monoclinic K3NaAg2As2 [Pm, no. 6] | r2SCAN+rVV10 | m*h,∥c: 1.6 m₀ | hole effective mass along [010]: 1.8 m₀ | effective hole mass mh along the reciprocal axis a*: 3.4 m₀
monoclinic Mn(NH2)2F2 [C2/m, no. 12] | r2SCAN+rVV10 | hole effective mass along [010]: 0.47 m₀ | mh at 4° to [001]: 14 m₀ | effective mass of holes at 4° to the bc-plane normal: 40 m₀
hexagonal SrScSi4N7 [P63mc, no. 186] | r2SCAN | in-plane (ab) hole effective mass: 6.8 m₀ | m*h,∥c: 0.77 m₀
C14H12O5S [P-1] | r2SCAN+rVV10 | m*h (4° off [110]): 12 m₀ | m*h (7° off [1−10]): 46 m₀
monoclinic Li3Sr2MoO6 [C2/m, no. 12] | r2SCAN+U | m*h (4° off [101]): 27 m₀
monoclinic C15H13N5O2 [Pc, no. 7] | r2SCAN+rVV10 | hole effective mass along [010]: 2.0 m₀ | hole mass along the a-axis: 6.9 m₀
rhombohedral UHICl [R3m, no. 160] | r2SCAN+rVV10 | in-plane (ab) hole effective mass: 20 m₀
triclinic Mn2Sb3O5I3 [P-1, no. 2] | r2SCAN+U+rVV10 | effective mass of holes at 6° to the bc-plane normal: 2.5 m₀ | mh at 14° to [001]: 5.8 m₀ | hole mass mh at 8° off the b-axis: 25 m₀
monoclinic Fe2SnBr8 [C2/m, no. 12] | r2SCAN+U+rVV10 | effective mass of holes at 18° to the a-axis: 1.1 m₀ | hole effective mass at 18° from the normal to the ab plane: 4.5 m₀ | hole effective mass along [010]: 5.3 m₀
monoclinic KBaCuBr4 [P21/m, no. 11] | r2SCAN+rVV10 | hole effective mass along [010]: 1.1 m₀ | effective mass of holes at 5° to the bc-plane normal: 21 m₀ | mh at 5° to [001]: 36 m₀
tetragonal BaMn2V2O8 [I41/acd, no. 142] | r2SCAN+U | in-plane (ab) hole effective mass: 13 m₀ | m*h,∥c: 7.7 m₀
Tl4MoF7 [C2/m] | r2SCAN+U | hole mass along the a-axis: 8.1 m₀
triclinic C15H8Cl5NO [P-1, no. 2] | r2SCAN+rVV10 | m*h (9° off [111]): 19 m₀
Cs2TiO2S [Cmcm] | r2SCAN | hole effective mass along [010]: 0.96 m₀ | m*h,∥c: 1.4 m₀ | hole mass along the a-axis: 4.4 m₀
rhombohedral SrMg3(CO3)4 [R32, no. 155] | r2SCAN | in-plane (ab) hole effective mass: 18 m₀
trigonal Mn2PtO6 [P321, no. 150] | r2SCAN+U | in-plane (ab) hole effective mass: 6.5 m₀ | m*h,∥c: 5.5 m₀
K2MoCl2F4 [C2/m] | r2SCAN+U | hole effective mass at 21° from the normal to the ab plane: 4.5 m₀ | hole effective mass along [010]: 14 m₀
tetragonal CsTl(SeH)2 [I4/m, no. 87] | r2SCAN+rVV10 | in-plane (ab) hole effective mass: 1.2 m₀ | m*h,∥c: 1.7 m₀
monoclinic Cs2HoYSe4 [P2/m, no. 10] | r2SCAN+rVV10 | hole mass along the a-axis: 0.52 m₀ | hole effective mass along [010]: 0.53 m₀ | hole effective mass perpendicular to the ab plane: 3.8 m₀
orthorhombic CdCl2·H2O [Cmcm, no. 63] | r2SCAN+rVV10 | hole mass along the a-axis: 1.6 m₀ | hole effective mass along [010]: 2.6 m₀ | m*h,∥c: 3.3 m₀
monoclinic LaFe2Br8 [Cm, no. 8] | r2SCAN+U+rVV10 | m*h,∥c: 10 m₀ | hole effective mass along [010]: 16 m₀
rhombohedral In3O3(PO4) [R3m, no. 160] | r2SCAN | in-plane (ab) hole effective mass: 3.9 m₀ | m*h,∥c: 6.4 m₀
trigonal AcPdTeO6 [P-31c, no. 163] | r2SCAN | in-plane (ab) hole effective mass: 18 m₀ | m*h,∥c: 9.1 m₀
tetragonal Ca8Bi4H2O [I4/mmm, no. 139] | r2SCAN+rVV10 | in-plane (ab) hole effective mass: 0.91 m₀ | m*h,∥c: 0.19 m₀
monoclinic Be2Ge2As3P [C2, no. 5] | r2SCAN | effective mass of holes at 20° to the a-axis: 0.21 m₀ | hole effective mass along [010]: 0.32 m₀ | hole effective mass at 20° from the normal to the ab plane: 0.83 m₀
monoclinic Na3AlSe3 [P21/c, no. 14] | r2SCAN+rVV10 | m*h (15° off [10−1]): 1.4 m₀ | m*h (26° off [101]): 2.7 m₀ | hole effective mass along [010]: 4.9 m₀
Na3Bi3US8 [R-3m] | r2SCAN+rVV10 | in-plane (ab) hole effective mass: 11 m₀ | m*h,∥c: 25 m₀
monoclinic Sc2Br3Cl [C2/m, no. 12] | r2SCAN+rVV10 | hole mass along the a-axis: 2.8 m₀ | hole effective mass along [010]: 2.9 m₀
C4H6HgN8 [I41/a] | r2SCAN+rVV10 | in-plane (ab) hole effective mass: 2.9 m₀
monoclinic NaLiZn3O4 [Cm, no. 8] | r2SCAN | hole effective mass along [010]: 2.1 m₀ | mh at 3° to [001]: 2.6 m₀ | effective mass of holes at 3° to the bc-plane normal: 3.9 m₀
triclinic Ba2InF8 [P-1, no. 2] | r2SCAN | m*h (18° off [1−10]): 3.5 m₀ | m*h (8° off [110]): 7.5 m₀ | hole effective mass at 2° from the normal to the ab plane: 49 m₀
trigonal KCaMoCl6 [P-31c, no. 163] | r2SCAN+U+rVV10 | in-plane (ab) hole effective mass: 7.4 m₀ | m*h,∥c: 4.0 m₀